When a potassium substitutional on yttrium (K_Y) in YAG (Al5Y3O12) is calculated with DD-RSH-CAM, the K–O nearest-neighbour bond length for charge -2 is 2.49 Å and the Δr(K) from the lattice site, q = -2 is 0.00 Å. When K on Ti's site in tetragonal PbTiO3 is calculated with HSE06 (remark: this charge state isn't settled), the K–O nearest-neighbour bond length for charge -1 is 2.37 Å, the Δr(K) from the lattice site, q = -1 is 0.33 Å, the K–O nearest-neighbour bond length for charge -3 is 2.34 Å and the Δr(K) from the lattice site, q = -3 is 0.27 Å. When the potassium interstitial (K_i) in ordered Hf0.5Zr0.5O2 (space group P21) (chemically ordered alloy) is calculated with HSE06, the K–O nearest-neighbour bond length for charge +1 is 2.28 Å and the K–O nearest-neighbour bond length for charge 0 is 2.28 Å.